Formula	Space group	Theory	Remark	Result
trigonal B₇AlN₄P₄	P3m1	GGA-PBEsol	-	min. optical phonon freq. at Γ (imag. as negative) 89.41 cm⁻¹
RaPdBr6	R-3m	SOGGA	without LO-TO splitting	top zone-centre optical mode 239 cm⁻¹